DFT results

[PBEsol+DMFT] PtCo4Mn3 (space group P-4m2): largest screened d-shell local moment in the paramagnetic phase = 3.557 μB, instantaneous d-shell moment (maximum over sites) = 3.722 μB
[GGA-PBEsol] Ca2Mg5Y (space group I4/mmm), (100) surface, 8.0 Å film (remark: doubtful): electronic DOS in a window of about ±0.2 eV centered on the Fermi energy = 0.872 states/eV per atom